Simulation summary

When a niobium-for-tungsten substitution (Nb_W) in WMo3C4 (Imm2) (1 out of 4) is calculated with PBEsol, the substitutional energy is 0.03 eV. We ran PBE0@PBE on a (110) thin film of GaP (roughly 10 angstroms thick) and found that its electron affinity is 3.87 eV. We ran PBEsol on Pb2SnSe2Te (Imm2) and found that its lowest Γ-point phonon frequency excluding acoustic modes (imaginary reported as negative) is -50.19 cm^-1. We ran PBE on the In4Se3(110) surface (Pnnm) (9.3 Å thick film) (remark: doubtful: it includes the strain energy of another functional's geometry) and found that its γ_surf is 0.29 J/m2. When a neutral potassium-site vacancy (V_K) in KNa2AuO2 (Pnnm) (24-site supercell) is calculated with RPBE (remark: doubtful), the net spin magnetic moment per cell is 0.998 Bohr magnetons. When a hydrogen-for-oxygen substitution (H_O) (next to 3 Al and 1 Cu) in AgCuAl2O4 (P-6m2) (1 out of 16) is calculated with PBE (remark: doubtful), the substitutional energy is 4.86 eV. When the (11-20) surface of RbKCl2 (R-3m) (6.8 Å film) is calculated with PBE0@PBE, the calculated band-gap energy is 6.07 eV. We ran PET-OMAD-S (machine-learned potential) on WAsI (Pm) (remark: doubtful: it includes the strain energy of another functional's geometry) and found that its formation energy per atom is 0.18 eV/atom. We ran PBEsol on the SnGeSi(100) surface (Imm2) (H-passivated thin film, t = 4.1 Å) and found that its surface energy referenced to the bulk and molecular H2 is 0.304 J/m2. When Cd12S9Te2Se (P31m) is calculated with PET-OMat-S (machine-learned potential), the B_0 is 48 GPa. We ran PBE on a (010) thin film of FeB4 (roughly 8 angstroms thick) (remark: doubtful) and found that its calculated band-gap energy is 0.00 eV. When a nanosheet of Sb4Se3Te3 (Pm) (2-layer) is calculated with PBE+D3(BJ), the electron affinity is 4.18 eV. We ran PBEsol on the Na3LiS4(11-20) surface (P-6m2) (10.8 Å thick film) and found that its VBM depth below vacuum is 4.19 eV. When the TaPbSe2(11-20) surface (P-6m2) (6.8 Å thick film) is calculated with PBE (remark: doubtful), the mean density of states in a window of roughly ±0.2 eV centred on E_F is 0.301 states/eV per atom. When the Si3C2Ge(100) surface (I-4m2) (4.9 Å thick film) is calculated with PBE, the electron work function is 5.09 eV. We ran r2SCAN on K2BrCl (P4/mmm) and found that its calculated maximum bandgap in the neighbourhood of the Fermi energy is 5.136 eV and its calculated ε(lowest unoccupied) − ε(highest occupied) is 5.136 eV.